Simulation summary

| crystal | case | functional | remark | result |
|---|---|---|---|---|
| cleavage of the Si–N bond of Si(OH)2-NH in cyclic Si(OH)2NH(SiH2NH)2, a cluster model for silicon nitride, by aqueous HF2⁻ | 3 added explicit waters, c(etchant) = 1 mol/L, along the associative path | ωB97M-V/SMD//B3LYP-D4 | this method missed its lab check; the change with temperature is unreliable; ωB97M-V's Si-N barriers are far below those from measured etch rates | Gibbs free energy barrier at 80 °C (largest rise from the reactants or any preceding minimum) 68.9 kJ mol⁻¹; lg(k/s⁻¹) per bond from Eyring theory at 80 °C and c(etchant) = 1 mol/L 2.7 |
| cleavage of the Si–C bond in Si(OH)3-C(SiH3)3 (model cluster for SiC or SiCO) by aqueous F⁻ | 3 added explicit waters, c(etchant) = 1 mol/L, along the associative path | ωB97M-V/SMD//B3LYP-D4 | this method missed its lab check; the change with temperature is unreliable | Gibbs free energy barrier at 80 °C (largest rise from the reactants or any preceding minimum) 87.7 kJ mol⁻¹; lg(k/s⁻¹) per bond from Eyring theory at 80 °C and c(etchant) = 1 mol/L -0.1 |
| the aqueous cleavage of the Si-O bond of SiF3-OH by OH⁻ | 3 further explicit waters, etchant at 1 mol/L, associative path | ωB97M-V/SMD//B3LYP-D4 | this method missed its lab check; the change with temperature is unreliable | Gibbs free energy barrier at 80 °C (largest rise from the reactants or any preceding minimum) 69.0 kJ mol⁻¹; lg(k/s⁻¹) per bond from Eyring theory at 80 °C and c(etchant) = 1 mol/L 2.7 |
| the aqueous cleavage of the Si-Si bond of SiH(GeH3)2-SiH3 (a cluster model of SiGe) by water | 3 further explicit waters, in pure water, direct path with no adduct | ωB97M-V/SMD//B3LYP-D4 | this method missed its lab check; the change with temperature is unreliable | Gibbs free energy barrier at 80 °C (largest rise from the reactants or any preceding minimum) 156.7 kJ mol⁻¹; log10(k_Eyring/s⁻¹) per bond at 80 °C in pure water -10.3; Gibbs free energy barrier at 160 °C (largest rise from the reactants or any preceding minimum) 169.1 kJ mol⁻¹; log10(k_Eyring/s⁻¹) per bond at 160 °C in pure water -7.4 |
| aqueous cleavage of the Ti-N bond of Ti(OOH)(OH)2-NHTi(OH)3 (a cluster model of titanium nitride in peroxide) by HO2⁻ (keeping its O-O bond) | 3 additional explicit H₂O, etchant at 1 mol L⁻¹, path starting with binding of the new group at the metal center | ωB97M-V/SMD//B3LYP-D4 | this method missed its lab check; the change with temperature is unreliable; the metal has fewer neighbors than in many solids, so may react far more easily than its film; the metal may hold too few waters; ωB97M-V's barriers on metals are below measured ones; forms with a further bridge, which can be much lower, were left out | Gibbs free energy barrier at 80 °C (largest rise from the reactants or any preceding minimum) 31.6 kJ mol⁻¹; lg(k/s⁻¹) per bond from Eyring theory at 80 °C and c(etchant) = 1 mol/L 8.2 |
| the aqueous cleavage of the Si-O bond of Si(OH)3-OGa(OH)2(H2O) (a cluster model of a silicate of Ga) by F⁻ | 3 further explicit waters, etchant at 1 mol/L, associative path | ωB97M-V/SMD//B3LYP-D4 | this method missed its lab check; the change with temperature is unreliable; a lower path may exist; the metal has fewer neighbors than in many solids, so may react far more easily than its film; the metal may hold too few waters; forms with a further bridge, which can be much lower, were left out | Gibbs free energy barrier at 80 °C (largest rise from the reactants or any preceding minimum) 68.3 kJ mol⁻¹; lg(k/s⁻¹) per bond from Eyring theory at 80 °C and c(etchant) = 1 mol/L 2.8 |
| aqueous cleavage of the Si-F bond of Si(OSiH3)3-F (a cluster model of fluorinated SiO2) by acid hydrolysis with H3O⁺ | 3 added explicit waters, c(etchant) = 1 mol/L, along the associative path | ωB97M-V/SMD//B3LYP-D4 | this method missed its lab check; the change with temperature is unreliable; probably too high, as the hydronium must stay beside the bond | Gibbs free energy barrier at 80 °C (largest rise from the reactants or any preceding minimum) 120.8 kJ mol⁻¹; lg(k/s⁻¹) per bond from Eyring theory at 80 °C and c(etchant) = 1 mol/L -5.0; Gibbs free energy barrier at 160 °C (largest rise from the reactants or any preceding minimum) 138.2 kJ mol⁻¹; lg(k/s⁻¹) per bond from Eyring theory at 160 °C and c(etchant) = 1 mol/L -3.7 |
| reaction in which H2O2 in water oxidizes the indium–arsenic bond of the InAs model cluster InCl2(H2O)-AsH2 | extra explicit H2O: 3, etchant: 1 mol/L, reaction type: multistep oxidation | ωB97M-V/SMD//B3LYP-D4 | this method missed its lab check; the change with temperature is unreliable; B3LYP-D4 and ωB97M-V disagree, so the saddle may be misplaced; probably too high, as this functional overestimates saddles with a long O-O bond; the metal has fewer neighbors than in many solids, so may react far more easily than its film; the metal may hold too few waters; ωB97M-V's barriers on metals are below measured ones | Gibbs free energy barrier at 80 °C (largest rise from the reactants or any preceding minimum) 127.2 kJ mol⁻¹; lg(k/s⁻¹) per bond from Eyring theory at 80 °C and c(etchant) = 1 mol/L -5.9 |